First-principles data

At the DD-r2SCAN level, Pt(Zr) in monoclinic ZrO2 (P21/c) (total magnetization (μB): 2 for q = +2, 1 for q = +1) (remark: the same atoms are lower as another defect; such values missed their lab check) shows a vertical emission energy if radiative (electron capture at charge +2) of 4.55 eV.

According to rev-vdW-DF2//r2SCAN+rVV10, the reaction Pd(Me2amd)* + Cl* → Pd vacancy + PdCl(Me2amd)(g) (Me2amd = N,N'-dimethylacetamidinate) at a top Pd atom (originally bonded to 4 Cl) on α-phase PdCl2(110) (cell area 1.55 nm²) (remark: not checked against measurements) has a desorption energy of the etch product of 3.75 eV.

At the rev-vdW-DF2 level, the reaction HfCp2Cl2(g) + SiH3N(CH3)2(g) → HfSi(s) + 2 CpH(g) + CH3NCH2(g) + 2 HCl(g) (remark: this method missed its lab check, putting depositions too far uphill) shows an electronic reaction energy of 4.93 eV, a reaction free energy with each gas at 1 bar (200 °C) of 2.68 eV, a reaction free energy with each gas at 1 bar (300 °C) of 2.25 eV and a reaction free energy with each gas at 1 bar (400 °C) of 1.82 eV.

According to transition-state theory with Eckart tunneling on PW6B95-D3(BJ)//ωB97X-D3(BJ), the gas-phase formation of NbBrF4 and BBr2F from NbF5 and BBr3 via ligand exchange (remark: not checked against measurements; overstated, as the saddle lies below the reactants) has a log10 of the rate constant in cm³ molecule⁻¹ s⁻¹ (100 °C, high-pressure limit) of -15.1, a log10 of the rate constant in cm³ molecule⁻¹ s⁻¹ (200 °C, high-pressure limit) of -15.0, a log10 of the rate constant in cm³ molecule⁻¹ s⁻¹ (300 °C, high-pressure limit) of -15.0 and a log10 of the rate constant in cm³ molecule⁻¹ s⁻¹ (400 °C, high-pressure limit) of -14.9.

At the r2SCAN+rVV10 level, the reaction WF6 → WF5* + F* (dissociative adsorption) on Pt(111) surface, no adsorbates or surface termination groups (surface supercell of 1.07 nm²) (remark: its electronic state is in doubt) shows a W-F distance at the transition state (a bond that the reaction breaks) of 2.93 Å and a lower bound on the transition state's imaginary frequency of 57 cm-1.

According to TASK, V_As near the interface of coherently strained In0.5Al0.5As on In0.5Ga0.5As(001) (in the In0.5Ga0.5As, 6.6 Å away from interface 1, site bonded to 2 gallium and 2 indium atoms) (remark: one site in one model; one charge is only metastable; the defect moves or rebonds away from this site; not converged with the cell's size; the same calculation in HSE06 missed its lab check) has a transition level above valence band of In0.5Ga0.5As (-1/-3) of 1.04 eV and a transition level above valence band of In0.5Ga0.5As (-2/-3) of 0.96 eV.

According to LC-ωPBE-D3(BJ)/SMD//B3LYP-D4, aqueous-phase Si–N bond scission by F⁻/NH4⁺ in the SiN_x model cluster Si(NHSiH3)(NH2)2-NHSiH3 (extra explicit H2O: 3, etchant: 1 mol/L, preassociated, mechanism: associative) (remark: this method missed its lab check) has a Gibbs energy of the reactant complex relative to the separated reactants (25 °C) of 19.3 kJ/mol, a Gibbs energy of the first transition state relative to the separated reactants (Si-F forms, 25 °C) of 48.7 kJ/mol, a Gibbs energy of the first intermediate relative to the separated reactants (adduct, 25 °C) of 41.8 kJ/mol, a Gibbs energy of the second transition state relative to the separated reactants (H transfer, 25 °C) of 42.1 kJ/mol, a Gibbs energy of the second intermediate relative to the separated reactants (adduct, 25 °C) of 25.9 kJ/mol and a Gibbs energy of the third transition state relative to the separated reactants (Si-N breaks, 25 °C) of 40.8 kJ/mol.

At the HSE06 on r2SCAN+rVV10 geometries level, wurtzite AlN with Ca on 25% of the cation sites and Ge on 25% of the cation sites (stress-free, one quasi-random Al24Ca12Ge12N48 cell, uniform polarization reversal through the layered hexagonal structure) (remark: not checked against measurements) shows a switching barrier of 303.8 meV per formula unit.

According to LAK with a full core hole on r2SCAN geometries, an O atom (neighbours Zn at 1.92 Å (which has 4 O), Ga at 1.99 Å (5 O), Ga at 2.09 Å (6 O), In at 2.18 Å (6 O)) in amorphous indium gallium zinc oxide with an atomic ratio of In:Ga:Zn = 1:2:1 (pristine structure from quench run 8, 1 eV line broadening, absolute energy scale set by the measured peak of ZnO) (remark: such values missed their lab check; a learned potential made the glass) has an onset of the O K-edge absorption (where the cross-section reaches 0.25 Mb) of 532.27 eV, a centroid of the O K-edge absorption (over 528 to 548 eV) of 538.81 eV, a peak energy of the O K-edge absorption (1st of 2 peaks) of 533.8 eV and a peak energy of the O K-edge absorption (2nd of 2 peaks) of 539.3 eV.

According to DFT (r2SCAN), Re at the Σ3 (111)[1-10] symmetric tilt grain boundary of bcc W (W substitutional site, 2.0 Å off the boundary plane, 1 solute/0.70 nm²) (remark: this method missed its lab check) has a segregation energy from a substitutional site in bulk W (negative if bound) of -0.33 eV.

According to PBE0-D3(BJ)//ωB97X-D3(BJ), the gas-phase protolysis TaCp(CO)4 + HCl → TaCl(CO)4 + CpH (remark: the same calculation in ωB97M-V missed its lab check on activation energies) has an activation enthalpy at 298 K (from separated reactants, singlet path) of 144.8 kJ/mol.

According to r2SCAN+rVV10, Si(OEt)4 adsorbed on fluorinated bixbyite In2O3(111), with 3.4 bridging F per nm² (0.56 intact molecules per nm²) (remark: a bond of the surface opens) has a deformation energy of the surface of 0.64 eV, a deformation energy of the adsorbate of 2.76 eV, an interaction energy of the deformed adsorbate and surface of -5.68 eV and a nonlocal dispersion term of the adsorption energy of -0.86 eV.

According to r2SCAN ΔSCF, an In atom (with a share of the trapped electrons; neighbours O at 2.06, 2.13, 2.16 and 2.21 Å; nearest metal In at 3.02 Å; 2.19 Å from the defect) at an O vacancy (charge 0; the missing O was bonded to 3 In; nearest metals In at 1.8 Å, In at 1.9 Å, In at 2.2 Å, Zn at 3.4 Å and Zn at 3.5 Å) in indium zinc oxide (amorphous, 5 In per 1 Zn) (remark: not checked against measurements; a learned potential made the glass; it may ionize in a larger cell; includes a lasting rearrangement of the glass) has a core-level In 3d binding-energy shift (relative to its element's mean in the defect-free film) of 0.25 eV.

At the HSE06 on r2SCAN geometries level, an In atom (bonded to 6 O; 3.34 Å from the defect) at interstitial H (charge -1; as a hydroxyl; nearest metals In at 2.5 Å, In at 2.6 Å, In at 2.8 Å, In at 3.0 Å and In at 3.3 Å) in amorphous In-Ga oxide (In:Ga = 3:1) (remark: such values missed their lab check, which had only other elements; a learned potential made the glass; it may ionize in a larger cell; metals trap two of the electrons, and in HSE06 such forms are almost never as stable as charge +1) shows a quadrupole coupling C_Q of ¹¹⁵In of 122 MHz.

According to RPBE//r2SCAN+rVV10, the reaction N(surface) + 3/2 F2(g) → 3 F(surface) + 1/2 N2(g) on GaN(0001), with three F for every four top Ga atoms, after replacing 1.9 N per nm² by 3 F each (1.05 nm² cell) (remark: not checked against measurements; the polar slab has an unscreened field) has a mean reaction energy (from zero up to this coverage) of -8.80 eV.

According to hybrid DFT (HSE06), B(Li) in ferroelectric LiTaO3 (R3c) (chemical potentials referenced to the elemental phases) (remark: not checked against measurements) has a formation energy with Fermi level in mid gap of 0.09 eV.